DFT results

1. Sc3AlO6 [R3], neutral F interstitial, 40-atom cell: r²SCAN+D3(BJ) total magnetization of the cell 1 μB, largest atomic spin magnetic moment 0.152 μB
2. monoclinic In₂Al₄P₃As₃ [Cm], neutral arsenic vacancy (next to 3 Al and 1 In), supercell size: 36 atoms: PBEsol (remark: doubtful) total magnetization of the cell 0.439 μB, largest atomic spin magnetic moment 0.030 μB
3. cubic Mg₄TeSe₃ [P-43m], chlorine dopant on a selenium site, 1 out of 12: PBEsol (remark: doubtful: the moment doesn't fit the electron count, so bands are partly filled on this k-mesh) total magnetization of the cell 0.748 μB, largest atomic spin magnetic moment 0.016 μB
4. trigonal HgZn₃S₂Te₂ [P3m1], iodine dopant on a tellurium site (site 1 of 4), 1 out of 12: PBEsol (remark: doubtful) total magnetization of the cell 0.291 μB, largest atomic spin magnetic moment 0.023 μB
5. akimotoite (MgSiO₃), gold dopant on a magnesium site, 1 out of 14: PBE+D3(BJ) total magnetization of the cell 1 μB, largest atomic spin magnetic moment 0.500 μB
6. hexagonal Mo₂S₃Se [P-6m2], rhenium dopant on a molybdenum site (site 1 of 3), 1 out of 12: PBE+D3(BJ) (remark: doubtful) total magnetization of the cell 0.419 μB, largest atomic spin magnetic moment 0.073 μB
7. orthorhombic Mg₅ZnO₆ [Amm2], neutral magnesium vacancy (site 2 of 5), supercell size: 48 atoms: revPBE+D3(BJ) (remark: doubtful: the moment doesn't fit the electron count, so bands are partly filled on this k-mesh) total magnetization of the cell 1.11 μB, largest atomic spin magnetic moment 0.200 μB
8. orthorhombic Sn₂GeSiO₈ [Imm2], bismuth dopant on a tin site (site 2 of 2), 16.7% Bi substitution: r²SCAN (remark: doubtful) total magnetization of the cell 0.496 μB, largest atomic spin magnetic moment 0.111 μB
9. monoclinic Ga₅AlN₆ [Cm], neutral gallium vacancy (site 4 of 5), supercell size: 36 atoms: r²SCAN total magnetization of the cell 3 μB, largest atomic spin magnetic moment 0.269 μB
10. SnGe2Si3N8 [C2], Ga substituting for Si (site 2 of 2), 1 in 6: PBE+D3 total magnetization of the cell 1 μB, largest atomic spin magnetic moment 0.606 μB
11. rhombohedral Li₂TaSbO₆ [R3], titanium dopant on a tantalum site, 1 out of 4: r²SCAN total magnetization of the cell 0.999 μB, largest atomic spin magnetic moment 0.190 μB
12. half-Heusler ZrNiSn [F-43m], copper dopant on a nickel site, 12.5% Cu substitution: rSCAN (remark: doubtful) total magnetization of the cell 0.244 μB, largest atomic spin magnetic moment 0.015 μB